First-principles data

At the EAM (force field) level, NiAl7 [Fm-3m] shows an incompressibility of 91 GPa.
According to DFT-PBEsol, Zn3SeTeS [Cc] has an incompressibility of 63 GPa.
According to DFT-HSE06, Y3PdZn2 [P4/mmm] has an incompressibility of 69 GPa.
According to MACE-MPA-0 (machine-learned potential), Ba4SrO5 [I4/m] has an incompressibility of 66 GPa.
At the DFT-PBEsol level, InGa3As2Sb2 [Amm2] shows an incompressibility of 55 GPa.
At the rVV10 level, Si2Sb2Te5Se [P1] shows an incompressibility of 27 GPa.
At the rev-vdW-DF2 level, Pb4GeCSn2 [R3m] shows an incompressibility of 30 GPa.
At the DFT-PBEsol level, PdRhIn2 [Fm-3m] shows an incompressibility of 155 GPa.
At the PET-OMAD-S (machine-learned potential) level, Y6P3Te2S [C2/m] shows an incompressibility of 77 GPa.
At the DFT-PBEsol level, Co10SiGe [Imm2] (remark: doubtful: it relaxed to a cell whose proportions differ from the given one's by over 8%) shows an incompressibility of 227 GPa.
At the DFT-PBEsol level, LuSbO4 [P2/c] shows an incompressibility of 103 GPa.
According to DFT-PBEsol, RbMgCuSe2 [Cmme] has an incompressibility of 22 GPa.